Calculations on the etch step (*N)2(*NH)SiCl + HCl(g) + H2O(g) → (*N)(*NH)SiCl2 + *NH + H2O(g) (HCl breaking the Si-N back bond (to *N), with H2O as the proton's relay) on β-Si3N4(0001) with 6.0 Cl and 6.0 NH per nm² (1.50 nm² cell) with r²SCAN+rVV10 (remark: not checked against measurements) yield a co-adsorption energy of both molecules before reaction (negative if bound) of -0.61 eV and a reaction energy (from the separated reactants to the separated products, at the best site found) of 0.95 eV.
Calculations on the etch step (*O)2SiF2 + HF(g) + NH3(g) → (*O)SiF3 + *OH + NH3(g) (HF breaking the Si-O back bond, with NH3 as the proton's relay; once the site has reacted with 1 HF) on low-cristobalite SiO2(101) surface with 4.9 F per 100 Å² (in-plane cell area of 1.63 nm²) with RPBE//r²SCAN+rVV10 (remark: not checked against measurements) yield a co-adsorption energy of both molecules before reaction (negative if bound) of -0.52 eV, a reaction energy (from the separated reactants to the separated products) of 0.02 eV, a reaction energy (from the separated reactants to the separated products, at the best site found) of -0.30 eV, a reaction energy (from the separated reactants to the adsorbed products, before desorption) of -0.49 eV and a desorption energy of the gaseous product of 0.51 eV.